DFT results

Ni9InSn2 (P4/mmm, tetragonal)
functional: MS-PBEl
remark: doubtful
cell volume per atom: 13 Å³/atom

LiHg2TlO4 (I-42m)
functional: HSE06
cell volume per atom: 16 Å³/atom

Au2AsSe (R-3m, rhombohedral)
functional: PET-MAD-S 1.6 (machine-learned potential)
elastic stiffness c44: 40.32 GPa
VRH Poisson's ratio: 0.409
longitudinal wave speed cL in a polycrystal: 3.266 km s⁻¹
transverse wave speed cT in a polycrystalline solid: 1.280 km s⁻¹
θD^el: 159.1 K

Mn2C (Pnnm, orthorhombic), up-up-down-down magnetic structure
functional: GGA-PBEsol
lattice parameter a: 4.331 Å
unit-cell parameter b: 4.499 Å
unit cell dimension c: 2.761 Å
D_calc: 7.523 g/cm^3
average nearest-neighbor distance: 1.895 Å

Sr3Ga2Cu2O5Se2 (I4/mmm, tetragonal)
functional: r²SCAN
heat of formation: -2.0 eV per atom

MgAlBr6 (Fm-3m, cubic)
functional: r²SCAN-L
heat of formation: -1.1 eV per atom

Fe4CoNi2 (Fmm2, orthorhombic), +2% biaxial strain parallel to (001)
functional: r²SCAN
N(E) within ~0.2 eV of EF: 0.701 states/eV per atom
spin polarization near the Fermi level: -60.40 %
maximum atom-resolved spin moment: 2.956 μ_B
strain energy: 9.599 meV per atom
average in-plane normal stress (+ tensile, − compressive): 6.234 GPa

GeSi6C (Amm2), -1.5% uniaxial strain along [001]
functional: HSE06
theoretical bandgap energy: 0.0 eV

Ta6MoW4Rh (Imm2, orthorhombic)
functional: r²SCAN
D_calc: 16.83 g/cm^3
average nearest-neighbor distance: 2.776 Å
lattice parameter a: 4.552 Å
unit-cell parameter b: 6.425 Å
unit cell dimension c: 13.63 Å
mean bond length between the Rh site and its 8 nearest neighbours: 2.796 Å

Sn3SeTe2 (I4/mmm, tetragonal)
functional: PET-OMAD-S (machine-learned potential)
remark: without LO-TO splitting
highest phonon wavenumber at q = 0 (without LO–TO splitting): 106 cm^-1

TaAu5 (Cmmm, orthorhombic)
functional: HSE06
bulk modulus B0: 165 GPa

W4V3 (R-3m, rhombohedral)
functional: r²SCAN
D_calc: 14.28 g/cm^3
average nearest-neighbor distance: 2.666 Å
lattice parameter a: 4.363 Å
unit cell dimension c: 18.80 Å
mean bond length between the V site and its 8 nearest neighbours: 2.676 Å

CS2 (Cmce), at 1 GPa
functional: rVV10
cell volume per atom: 23 Å³/atom

TiV5C4 (P4/m, tetragonal)
functional: GGA-PBEsol
cell volume per atom: 9 Å³/atom

ZrMnGe (P-62m, hexagonal), keeping the TaMnGe lattice
functional: GGA-PBEsol
average nearest-neighbor distance: 2.471 Å
mean bond length between the Zr site and its 11 nearest neighbours: 2.764 Å

U2PdC2 (I4/mmm, tetragonal)
functional: MACE-MPA-0 (machine-learned potential)
bulk modulus B0: 154 GPa